Simulation summary

compound & space group & system & functional & result \\
\hline
Cu26 Ta1 & Fm-3m, No. 225 & - & DFT-r2SCAN & bulk modulus 164 GPa \\
Bi1 Si31 & I-43m, No. 217 & (110) surface plane & DFT-r2SCAN & surface energy 1.44 J/m2 \\